formula	symmetry	system	theory	remark	log10 of the permeability in atoms/(m s) (100 °C)	log10 of the permeability in atoms/(m s) (400 °C)	log10 of the permeability in atoms/(m s) (800 °C)
NiSi	Pnma	O migration by the interstitial mechanism, in the fastest direction, along [010], under 1 bar each of H2O and H2, as if the solution stayed dilute and no compound formed	r²SCAN + harmonic transition-state theory	not checked against measurements	-18.0	-1.0	7.0
Al1 Ru1	Pm-3m	I_i diffusion, ground state I on an Al site with the Al atom pushed out, 1 bar each of HI and H2, dilute limit, no compound formation	PBEsol + harmonic transition-state theory on rescaled r²SCAN geometries and vibrations	not checked against measurements; the lowest interstitial has a host atom off its site, which may take a high barrier to reach; the small cell strains the interstitial, raising its energy; the small cell strains the saddle, raising its energy; reaching this path from the most stable site may cost more	-113.6	-55.3	-28.2
Mo3 Si1	Pm-3n	P_i diffusion, p(P2) = 1 bar, dilute-solution approximation, compound formation neglected	r²SCAN+rVV10 + harmonic transition-state theory on rescaled r²SCAN geometries and vibrations	not checked against measurements	-43.6	-16.4	-3.7
Ru1 Ti1	Pm-3m	N_i diffusion, p(N2) = 1 bar, dilute-solution approximation, compound formation neglected	RPBE + harmonic transition-state theory on rescaled r²SCAN geometries and vibrations	not checked against measurements	-9.1	3.0	8.7
Pd	Fm-3m	I_i diffusion, in 1 bar HI + 1 bar H2, dilute limit assumed, compound phases excluded	r²SCAN+rVV10 + harmonic transition-state theory on rescaled r²SCAN geometries and vibrations	not checked against measurements; run without spin, though r2SCAN would give the crystal moments; the small cell strains the interstitial, raising its energy; the small cell strains the saddle, raising its energy; one saddle of the network is mostly a move of host atoms, with an assumed prefactor	-46.7	-17.8	-4.4
V	Im-3m	Cl_i diffusion, in 1 bar HCl + 1 bar H2, dilute limit assumed, compound phases excluded	r²SCAN + harmonic transition-state theory	not checked against measurements; run without spin, though r2SCAN would give the crystal moments	-15.7	-1.1	5.7
Al	Fm-3m	Br_i diffusion, p(Br2) = 1 bar, dilute-solution approximation, compound formation neglected	r²SCAN + harmonic transition-state theory	not checked against measurements; the small cell strains the interstitial, raising its energy; the small cell strains the saddle, raising its energy; the barrier differs much at the rougher settings that chose the path	-53.3	-21.5	-6.7
Cu	Fm-3m	Br_i diffusion, via kick-out of Cu by Br, p(HBr) = p(H2) = 1 bar, assuming the dilute limit and no compound formation	r²SCAN+rVV10 + harmonic transition-state theory on rescaled r²SCAN geometries and vibrations	not checked against measurements; the small cell strains the interstitial, raising its energy; the small cell strains the saddle, raising its energy; one saddle of the network is mostly a move of host atoms, with an assumed prefactor; one hop wasn't confirmed by a DFT saddle, so a barrier may be higher	-70.2	-31.0	-12.8